Simulation summary

HSE06 gives orthorhombic Co2Pd6Ni (No. 69) a density of states within about 0.2 eV of the Fermi energy of 0.298 states/eV per atom and a near-EF spin polarization of -34.84 %.

EV93 predicts that the point defect Cl_S (site 1 of 5) in monoclinic NaPS3 (No. 11) (1 in 24) has a total spin magnetic moment of the cell of 1.007 μB and a maximum spin magnetic moment on a single atom of 0.229 μB.

r2SCAN gives orthorhombic VPd2Ag (No. 65) a lattice constant a of 3.918 Å, a b of 3.934 Å, a length of lattice vector c of 7.799 Å, a calculated density of 10.27 g cm⁻³, a mean nearest-neighbour (NN) spacing of 2.676 Å and a mean Ag–neighbor distance (12 nearest neighbors) of 2.855 Å.

LDA predicts that a neutral Se vacancy (site 2 of 3) in InGaSeTe (P3m1) (36-atom cell, from the pure elements) (remark: doubtful: it includes the strain energy of another functional's geometry) has an E_form of 2.91 eV.

BEEF-vdW gives monoclinic Pb5SnTe6 (No. 12) (remark: doubtful) a conduction-band effective mass of 0.14 m0.

MACE-MPA-0 (machine-learned potential) predicts that orthorhombic ZrNbSb (No. 62) has a lowest optical phonon frequency at Γ (imaginary shown as negative) of 62.87 cm-1.

PBEsol predicts that a neutral Ni-on-Mn antisite in MnRuNiAl (F-43m) (32-atom cell, from the pure elements) has an E_form of 0.37 eV.

PBEsol gives orthorhombic CsBF4 (001) (No. 62) (11.5 Å film) an ionization potential (IP) of 8.46 eV.

HSE06 gives the point defect Bi_Be in zincblende BeS (No. 216) (3.7% Bi) (remark: doubtful) a total spin magnetic moment of the cell of 0.250 μB and a maximum spin magnetic moment on a single atom of 0.067 μB.

HSE06+D3 gives orthorhombic Zr4N4AtI3 (No. 42) an enthalpy of mixing ΔH_mix from the Pmmn end members ZrNAt and ZrNI of -0.144 meV per atom.

r2SCAN+rVV10 gives Ba2Pt4NiGe3 (P-4m2) a density of states within about 0.4 eV of the Fermi energy of 0.719 states/eV per atom.

PBEsol gives the neutral point defect V_Co (site 1 of 2) in tetragonal Co2NiCu (No. 119) (32-atom cell, from the pure elements) an E_form of 1.47 eV.

r2SCAN gives monoclinic ordered In0.2Al0.8P0.2As0.8 (010) (No. 8) (4.0 Å film) an electron affinity χ of 3.58 eV.

r2SCAN gives monoclinic Ca6SeTe5 (010) (No. 12) (19.8 Å film) an E_surf of 0.66 J/m^2.

HISS predicts that tetragonal Y2Co2In (No. 127) (remark: doubtful: it relaxed to a cell whose proportions differ from the given one's by over 8%) has a density of states within about 0.4 eV of the Fermi energy of 0.405 states/eV per atom, a near-EF spin polarization of -11.44 % and a maximum spin magnetic moment on a single atom of 1.831 μB.

MACE-MPA-0 (machine-learned potential) gives M-fergusonite TbNbO4 an E_form of -3.29 eV atom⁻¹.

HSE06 gives the point defect Hf_W (15-fold site) in monoclinic W5Si3 (No. 15) (1 in 20) a density of states within about 0.4 eV of the Fermi energy of 0.377 states/eV per atom.

r2SCAN predicts that orthorhombic Sc3Ir2Cu (100) (No. 65) (9.1 Å film) has an E_vac − EF of 3.69 eV.

r2SCAN predicts that the point defect As_W in monoclinic NiWO4 (25% As) (remark: not the ground state) has a lattice constant a of 4.520 Å, a b of 5.582 Å, a length of lattice vector c of 4.862 Å, an avg. dopant–NN distance (6 neighbors) of 1.872 Å and a ΔV_atom/V_atom of -3.560 %.

MACE-MPA-0 (machine-learned potential) gives tetragonal Zr4TiZn (110) (No. 123) (8.7 Å film) an E_surf of 1.43 J/m^2.

LDA gives hexagonal ordered MoS0.5SeTe0.5 (No. 187) a theoretical energy gap between occupied and unoccupied states of 0.117 eV.

r2SCAN gives the point defect Pb_Fe in orthorhombic FeAsO4 (No. 31) (1 in 4) (remark: not the ground state) a total spin magnetic moment of the cell of 14.06 μB and a maximum spin magnetic moment on a single atom of 4.090 μB.

BEEF-vdW gives rhombohedral AgCu3 (11-20) (No. 166) (5.3 Å film) (remark: doubtful: it includes the strain energy of another functional's geometry) an E_surf of 1.10 J/m^2.

HSE06 gives the point defect Mn_Si in tetragonal Ta2Si (No. 140) (1 in 8) a density of states within about 0.4 eV of the Fermi energy of 0.439 states/eV per atom.